1. gas-phase silyl-transfer TS leading from the reactants SiBr4 and Si2H6 to the products SiH3SiBr3 and SiH3Br, on the singlet surface: ωB97X-D3(BJ) interatomic distance R(Si-Br) of the incipient bond 2.65 Å, Mayer bond order (MBO) of the Si–Br bond being formed 0.46